DFT results

LDA on r2SCAN+rVV10 geometries predicts that an unsupported 6-cation-layer Hf0.5Zr0.5O2 (001) slab cleaved from the antipolar Pbca phase (indexed on a 10.0 × 5.2 × 5.1 Å cell, Hf and Zr in alternate planes, bare, doped with 1 Ti for Hf per 53 Å² cell, dopants in the second cation layer) (remark: not checked against measurements; includes a lasting rearrangement of the host) has a solution energy (taking up rutile TiO2 and giving off monoclinic HfO2) of 0.338 eV per Ti and a change on doping in the vacuum-level step (face near the dopants minus far face) of 0.71 eV. PBEsol on r2SCAN+rVV10 geometries predicts that a t-HfO2 (101) slab in vacuum (P42/nmc, 6 cation layers) (indexed on a 3.6 × 3.6 × 5.2 Å cell, with 2 H2O taken up on each face, doped with 1 Ti for Hf per 45 Å² cell, dopants in the second cation layer at the face with the lower vacuum level before doping) (remark: not checked against measurements; the doped film is only metastable) has a solution energy (taking up rutile TiO2 and giving off monoclinic HfO2) of -0.021 eV per Ti.